Calculated properties

crystal & case & functional & remark & result \\
\hline
bare Ru(0001) & reaction RuO4 → RuO3* + O* at a full inhibitor layer of ethanethiol (bound by EtSH → C2H5S* + ½ H2; 6.3 per nm²), 1.57 nm² cell, gas at 10 Pa & transition-state theory on rev-vdW-DF2//r2SCAN+rVV10 & not checked against measurements; each molecule is taken to wait as the bound ion; from a constrained structure, not a true saddle; the adsorbed precursor is ionized, so this holds only at about one per cell; the inhibitors move aside, over an unknown barrier; the rate leaves out the wait in a deeper state, so may be far too fast; the top may be a constrained point on the way into the layer; with estimated vibrations & log10 of the rate constant of the reaction from the adsorbed state in s⁻¹ (250 °C) 1.4 \\
Mo(110)-(2×1)-O (0.5 ML, threefold hollow sites) & tetrakis(dimethylamido)hafnium adsorbed on a full inhibitor layer of (dimethylamino)trimethylsilane (bound by SiMe3(NMe2) → SiC3H9* + C2H6N*; 1.1 per nm²), less one molecule per cell,, 1.82 nm² of surface per supercell & transition-state theory on rev-vdW-DF2//r2SCAN+rVV10 & not checked against measurements; with estimated vibrations & Arrhenius activation energy of molecular desorption (250 °C) 2.50 eV; log10 of the rate constant of molecular desorption in s⁻¹ (150 °C) -5.4; log10 of the rate constant of molecular desorption in s⁻¹ (250 °C) 0.3; log10 of the rate constant of molecular desorption in s⁻¹ (350 °C) 4.2 \\
bare amorphous HfO$_{2}$ substrate & reaction Mo(CO)6 → MoC6O6* (in which its C bonds to the surface's O), 10 Pa gas pressure, 1.19 nm² cell & transition-state theory on rev-vdW-DF2//r2SCAN+rVV10 & this method missed its lab check on sticking probabilities; one patch of a glass that a learned potential made & log10 of the rate constant of the reaction from the adsorbed state in s⁻¹ (250 °C) 8.4 \\
Cu(111) (clean surface) & reaction Ru(tmm)(CO)3 → Ru(tmm)(CO)2* + CO* (Ru(tmm)(CO)3 = tricarbonyl(trimethylenemethane)ruthenium) at a full inhibitor layer of imidazole (bound by imidazole → C3H3N2* + ½ H2; 6.1 per nm²), less one molecule per cell,, 1.48 nm² of surface per supercell & rev-vdW-DF2//r2SCAN+rVV10 & not checked against measurements; an unconfirmed saddle & transition-state energy (relative to the separated reactants) 1.59 eV; activation barrier (from the adsorbed state) 2.07 eV; shift of the transition-state energy by the inhibitor (inhibited less uninhibited surface, each at its best site) 1.64 eV \\
bare amorphous Al2O3 & reaction [C6H6N]* + Ru(tmm)(CO)3 → [C6H6N]Ru(tmm)(CO)2* + CO (Ru(tmm)(CO)3 = tricarbonyl(trimethylenemethane)ruthenium) at a full inhibitor layer of aniline (bound by aniline → C6H6N* + H*; 2.7 per nm²), 1.11 nm² cell, gas at 10 Pa & transition-state theory on ωB97M-V//r2SCAN+rVV10 & not checked against measurements; an unconfirmed saddle; one patch of a glass that a learned potential made; with estimated vibrations & log10 of the net rate per site in s⁻¹, ignoring competing reactions (150 °C) -12.6; log10 of the net rate per site in s⁻¹, ignoring competing reactions (250 °C) -10.1; log10 of the net rate per site in s⁻¹, ignoring competing reactions (350 °C) -8.4 \\
amorphous Si$_{3}$N$_{4}$ with surface densities of 4.3 NH$_{2}$ and 4.3 NH per nm² & tetrakis(dimethylamido)hafnium adsorbed on a full inhibitor layer of octylphosphonic acid (bound by OctPO3H2 + NH2* → PC8H18O3* + NH3; 4.3 per nm²), 10 Pa gas pressure, 1.16 nm² cell & transition-state theory on HSE06-D3(BJ)//r2SCAN+rVV10 & not checked against measurements; one patch of a glass that a learned potential made; the slab has a lower form; with estimated vibrations & log10 of the equilibrium fractional coverage by the intact molecule, ignoring reactions (250 °C) -10.4 \\
native cobalt oxide, modelled as wurtzite CoO(0001) with 5.7 bridging OH/nm² & reaction Ru(tmm)(CO)3 → C7H5O3Ru* + H* (by C-H scission, and then H2O leaves to the gas; Ru(tmm)(CO)3 = tricarbonyl(trimethylenemethane)ruthenium) at a full inhibitor layer of aniline (bound by aniline + OH* → C6H6N* + H2O; 3.6 per nm²), less one molecule per cell,, 10 Pa gas pressure, 1.40 nm² cell & transition-state theory on HSE06-D3(BJ)//r2SCAN+rVV10 & not checked against measurements; an unconfirmed saddle; with estimated vibrations & Arrhenius activation energy of the reaction from the adsorbed state (250 °C) 1.04 eV; log10 of the rate constant of the reaction from the adsorbed state in s⁻¹ (250 °C) 1.9; log10 of the reaction probability per collision (250 °C) -10.3 \\
a-SiO$_{2}$ (4.1 OH/nm²) & reaction [C2H3O2]* + Mo(MeCp)(CO)2(NO) → [C2H3O2]Mo(MeCp)(CO)(NO)* + CO (Mo(MeCp)(CO)2(NO) = dicarbonyl(methylcyclopentadienyl)(nitrosyl)molybdenum) at a full inhibitor layer of acetic acid (bound by AcOH + OH* → C2H3O2* + H2O; 3.4 per nm²), 1.45 nm² of surface per supercell & optB88-vdW//r2SCAN+rVV10 & not checked against measurements; one patch of a glass that a learned potential made; the slab has a lower form & reaction energy (from the separated reactants to the adsorbed products) 0.43 eV; reaction energy (from the separated reactants to the separated products) 0.70 eV \\
W(110) (clean surface) & reaction C5H14NSi* + H2 → SiMe3(NMe2) + H* at a full inhibitor layer of (dimethylamino)trimethylsilane (bound by SiMe3(NMe2) → SiC5H14N* + ½ H2; 2.0 per nm²), 1.48 nm² of surface per supercell & r2SCAN+rVV10 & this method missed its lab check on layers' densities and losses; the saddle may be that of another motion & activation barrier (from the adsorbed state) 0.28 eV; transition-state energy (relative to the separated reactants) 0.24 eV; largest barrier from a minimum on the path itself 1.50 eV \\
bare TiN(100) slab & MoO2Cl2 adsorbed on a full inhibitor layer of butylamine (bound by BuNH2 → C4H10N* + ½ H2; 5.6 per nm²), less one molecule per cell,, 1.78 nm² of surface per supercell & r2SCAN+rVV10 & - & shortest distance from the molecule's Mo to the surface's N 2.09 Å; shortest distance from the molecule's O to the surface's Ti 1.81 Å; height of the precursor's Mo above the undisturbed layer's top heavy atom -4.6 Å; net Bader charge of the adsorbed molecule -1.42 e \\
amorphous Ta$_{2}$O$_{5}$ with 4.7 OH/nm² after Ru(chd)(CO)$_{3}$ → Ru(chd)(CO)$_{2}$* + CO & reaction Ru(chd)(CO)2* + H2 → Ru(chd)(CO)(H2)* + CO, 1.27 nm² of surface per supercell & r2SCAN+rVV10 & not checked against measurements; one patch of a glass that a learned potential made; the precursor's own reaction is doubtful; the slab has a lower form & reaction energy (from the separated reactants to the adsorbed products) 1.14 eV; reaction energy (from the separated reactants to the separated products) 1.49 eV; desorption energy of the gaseous product 0.35 eV \\
amorphous-like RuO$_{2}$ layer on Ru(0001) with 3.8 surface OH per nm² (modelling Ru's native oxide) & reaction C5H7O2* + H* → Hacac at a full inhibitor layer of acetylacetone (enol) (bound by Hacac + OH* → C5H7O2* + H2O; 2.5 per nm²), 1.57 nm² of surface per supercell & RPBE//r2SCAN+rVV10 & r2SCAN+rVV10 missed its lab check on layers' densities and losses; its electronic state is in doubt; one patch of a glass that a learned potential made; other bonds change too & reaction energy (to the adsorbed products) 1.89 eV; reaction energy (to the separated products) 0.82 eV; desorption energy of the gaseous product -1.08 eV \\
bare CoSi$_{2}$(111) slab with a Si-Co-Si top trilayer & reaction Hf(NMe2)4 → C8H23HfN4* + H* (by C-H scission; Hf(NMe2)4 = tetrakis(dimethylamido)hafnium) at a full inhibitor layer of butanethiol (bound by BuSH → C4H9S* + H*; 3.6 per nm²), less one molecule per cell,, 10 Pa gas pressure, 1.10 nm² cell & transition-state theory on rev-vdW-DF2//r2SCAN+rVV10 & not checked against measurements; other bonds change too; with estimated vibrations & log10 of the reverse rate constant in s⁻¹ (250 °C) 7.5 \\
bare TiC(100) slab & reaction RuCp2 → Ru(C5H5)* + C5H5* (RuCp2 = bis(cyclopentadienyl)ruthenium), 10 Pa gas pressure, 1.21 nm² cell & transition-state theory on optB88-vdW//r2SCAN+rVV10 & r2SCAN+rVV10 missed its lab check on sticking probabilities; a lower path may exist; a structure isn't fully relaxed; the path was followed in a higher electronic state; with estimated vibrations & log10 of the rate constant of the reaction from the adsorbed state in s⁻¹ (250 °C) -6.4 \\
Si(100)-(2×1):NH$_{2}$,H (one pair per dimer, NH$_{2}$ confined to one side of the dimer row) & reaction N-H* + MoOCl4 → N-MoOCl3* + HCl, 1.18 nm² of surface per supercell & rev-vdW-DF2//r2SCAN+rVV10 & r2SCAN+rVV10 missed its lab check on barriers; an electron probably moves on adsorption; the path was followed in a higher electronic state & activation barrier (from the adsorbed state) 0.62 eV \\
bare NiAl(110) & reaction Ru(tmm)(CO)3 → Ru(tmm)(CO)2* + CO* (Ru(tmm)(CO)3 = tricarbonyl(trimethylenemethane)ruthenium), 0.92 nm² cell & optB88-vdW//r2SCAN+rVV10 & r2SCAN+rVV10 missed its lab check on barriers; a higher saddle may lie on the way; a lower path may exist & transition-state energy (relative to the separated reactants) -0.39 eV \\
hydroxylated monoclinic ZrO$_{2}$ ($\bar{1}$11) surface with a bridging OH density of 4.5 nm⁻² & reaction O-H* + MoO2(acac)2 → O-MoO2(acac)* + Hacac (MoO2(acac)2 = bis(acetylacetonato)dioxomolybdenum), 1.33 nm² of surface per supercell & ωB97M-V//r2SCAN+rVV10 & r2SCAN+rVV10 missed its lab check on barriers & transition-state energy (relative to the separated reactants) -1.11 eV \\
model native oxide of Mo: a-MoO$_{3}$, 4.1 OH nm⁻² & reaction O-H* + Ru(EtCp)2 → O-Ru(EtCp)* + EtCpH (Ru(EtCp)2 = bis(ethylcyclopentadienyl)ruthenium) at a full inhibitor layer of bis(dimethylamino)dimethylsilane (bound by SiMe2(NMe2)2 + H* → SiC4H12N* + C2H7N; 2.0 per nm²), less one molecule per cell,, 1.46 nm² of surface per supercell & rev-vdW-DF2//r2SCAN+rVV10 & not checked against measurements; from a constrained structure, not a true saddle; one patch of a glass that a learned potential made; the adsorbed precursor is ionized, so this holds only at about one per cell & activation barrier (from the adsorbed state) 1.80 eV \\
hydroxylated wurtzite ZnO(0001), with 5.6 bridging OH per nm² & reaction O-[C3H9Si]* + Hf(NMe2)4 → O-Hf(NMe2)3* + [C3H9Si]NMe2 (Hf(NMe2)4 = tetrakis(dimethylamido)hafnium) at a full inhibitor layer of (dimethylamino)trimethylsilane (bound by SiMe3(NMe2) + H* → SiC3H9* + C2H7N; 2.8 per nm²), 1.44 nm² cell & optB88-vdW//r2SCAN+rVV10 & not checked against measurements; the polar slab has an unscreened field & reaction energy (from the separated reactants to the adsorbed products) 1.57 eV \\
distorted bare cubic TaN(100) surface & tetrakis(dimethylamido)hafnium adsorbed on a full inhibitor layer of aniline (bound by aniline → C6H6N* + ½ H2; 3.9 per nm²), 1.54 nm² of surface per supercell & rev-vdW-DF2//r2SCAN+rVV10 & not checked against measurements; its electronic state is in doubt; the ideal slab's distortion is peculiar to this cell & molecular adsorption energy (negative if bound) -0.65 eV \\